Computed values

| Formula | Symmetry | System | Functional | Mean radial displacement of the defect's first coordination shell (positive outward) [Å] | Displacement d_max of the most displaced host atom [Å] |
|---|---|---|---|---|---|
| CuOY3 | No. 63 | V(Cu)^{×}, supercell size: 30 atoms | r²SCAN | -0.013 | 0.057 |
| AgAl4Ge2La | No. 166 | V(Ge)^{×}, supercell size: 32 atoms | r²SCAN | -0.219 | 0.598 |